{"compound": "trigonal KInSiF6", "space_group": "P312, No. 149", "method": "r²SCAN + SOC", "magnitude of the valence-band spin splitting [meV]": 4, "SOC-induced conduction-band spin splitting [meV]": 0.00}
{"compound": "monoclinic Au3Zn2Al2", "space_group": "C2/m, No. 12", "method": "DFT (r2SCAN)", "colour parameter L*": 84, "colour parameter a*": 1, "CIELAB yellow-blue coordinate b*": 0.00, "metric chroma C*_ab": 1}
{"compound": "Mg2CuIn", "space_group": "P63/mmc", "method": "DFT (r2SCAN)", "ε″ (interband, 3 eV)": 11, "ε″ (interband, 5 eV)": 2.9}
{"compound": "Ca8Mg2Ir", "space_group": "C2/m", "method": "DFT (r2SCAN)", "shear modulus G [GPa]": 10.4, "modulus of elasticity [GPa]": 27.4, "transverse contraction ratio": 0.31, "ρ_calc [g/cm^3]": 2.52, "B [GPa]": 24.1, "universal elastic anisotropy index": 0.88}
{"compound": "tetragonal Y2CuZn", "space_group": "P4/mmm, No. 123", "method": "DFT (r2SCAN)", "formation energy per atom [eV atom⁻¹]": -0.29}
{"compound": "RbFeIrO6", "space_group": "C2", "method": "r²SCAN+U", "mean Bader charge on rubidium atoms [e]": 0.92, "mean Bader charge on iron atoms [e]": 1.95, "mean Bader charge on iridium atoms [e]": 2.41, "mean Bader charge on oxygen atoms [e]": -0.88}
{"compound": "hexagonal Zr5Sn3Te", "space_group": "P6_3/mcm, No. 193", "method": "DFT (r2SCAN)", "first-neighbor distance r(Zr–Te) [Å]": 2.88, "first-neighbor distance r(Zr–Sn) [Å]": 2.90, "nearest-neighbour Zr–Zr distance [Å]": 3.06}
{"compound": "Hf2VB6", "space_group": "P6/mmm", "method": "DFT (r2SCAN)", "calculated band gap [eV]": 0.00}
{"compound": "orthorhombic Pd2Tl", "space_group": "Pnma, No. 62", "method": "DFT (r2SCAN)", "stiffness matrix element C11 [GPa]": 159, "stiffness matrix element C12 [GPa]": 115, "stiffness matrix element C13 [GPa]": 89.8, "stiffness matrix element C22 [GPa]": 162, "stiffness matrix element C23 [GPa]": 123, "stiffness matrix element C33 [GPa]": 193}
{"compound": "CsNaTcO4", "space_group": "I-4", "method": "r²SCAN+rVV10", "largest sphere-integrated spin magnetisation [Bohr magnetons]": 0.40}
{"compound": "triclinic C24H26Br2Si2", "space_group": "P-1, No. 2", "method": "r²SCAN+rVV10", "E_hull [meV/atom]": 214, "atomization energy per atom [eV atom⁻¹]": 4.78, "ρ_calc [g/cm^3]": 1.48}
{"compound": "monoclinic Y3IrI3", "space_group": "P2_1/m, No. 11", "system": "Mössbauer hyperfine parameters of 193Ir", "method": "r²SCAN+rVV10", "Ir isomer shift relative to Ir metal [mm/s]": 2.51}
{"compound": "Ba2As2O7", "space_group": "P-1", "method": "DFT (r2SCAN)", "2p orbital population per O atom (occupied states)": 5.1, "centre of gravity of the occupied O 2p states with respect to the top of the valence band [eV]": -1.84}
{"compound": "monoclinic La2AuGe3", "space_group": "C2/m, No. 12", "method": "DFT (r2SCAN)", "V/N [Å³/atom]": 23.9}
{"compound": "Pd2Te", "space_group": "I4/mmm", "method": "DFT (r2SCAN)", "real permittivity ε′ at 633 nm": -2.3, "imaginary part of the dielectric constant at a wavelength of 633 nm": 22}
{"compound": "Zr2Fe3Ga4", "space_group": "Fmmm", "method": "DFT (r2SCAN)", "V/N [Å³/atom]": 15.3}
{"compound": "orthorhombic DyCoSn", "space_group": "Pnma, No. 62", "method": "DFT (r2SCAN)", "Dy 5d PDOS at E_F (states/eV/Dy atom)": 0.54, "Co 3d PDOS at E_F (states/eV/Co atom)": 0.69, "Sn 5s PDOS at E_F (states/eV/Sn atom)": 0.010, "Sn 5p PDOS at E_F (states/eV/Sn atom)": 0.18}
{"compound": "orthorhombic Hf2Mo3B4", "space_group": "Pnma, No. 62", "method": "DFT (r2SCAN)", "EFG tensor eigenvalue V_zz for Hf [×10²¹ V/m²]": 15.1, "Hf-site field-gradient asymmetry parameter": 0.32, "size of the Hf NMR quadrupolar coupling C_Q [MHz]": 1232, "highest ν_NQR(Hf) [MHz]": 261}
{"compound": "Ni6CuB2", "space_group": "Immm", "method": "DFT (r2SCAN)", "σ_abs/V for a small spherical nanoparticle in water at λ = 400–700 nm [μm²/μm³]": 17, "σ_abs/V for a small spherical nanoparticle in water at λ = 700–1350 nm [μm²/μm³]": 3.9}
{"compound": "tetragonal K2AuPuO6", "space_group": "I4/mmm, No. 139", "method": "DFT (r2SCAN)", "net magnetization [μB per atom]": 0.00}
{"compound": "KCdBr2Cl", "space_group": "P21/m", "method": "r²SCAN+rVV10", "EFG tensor eigenvalue V_zz for K [×10²¹ V/m²]": -1.29, "K-site field-gradient asymmetry parameter": 0.71, "size of the K NMR quadrupolar coupling C_Q [MHz]": 1.89, "highest ν_NQR(K) [MHz]": 1.02, "EFG tensor eigenvalue V_zz for Cd [×10²¹ V/m²]": -5.98, "Cd-site field-gradient asymmetry parameter": 0.60}
{"compound": "monoclinic Cs6H2Br3F", "space_group": "C2/m, No. 12", "method": "hybrid DFT (HSE06)", "calculated lowest direct bandgap [eV]": 4.29, "calculated E_gap with SO coupling [eV]": 4.24}
{"compound": "hexagonal Hf3Ni2IrGa3", "space_group": "P-62m, No. 189", "method": "DFT (r2SCAN)", "mean Bader charge on hafnium atoms [e]": 1.64, "mean Bader charge on nickel atoms [e]": -1.37, "mean Bader charge on iridium atoms [e]": -1.63, "mean Bader charge on gallium atoms [e]": -0.19}
{"compound": "Tl(NH3)2Br", "space_group": "C2/c", "method": "r²SCAN+rVV10", "conduction-band effective mass along a [mₑ]": 0.73, "effective mass of electrons along the crystallographic b axis [mₑ]": 0.78, "conduction-band effective mass normal to the (001) plane [mₑ]": 1.1}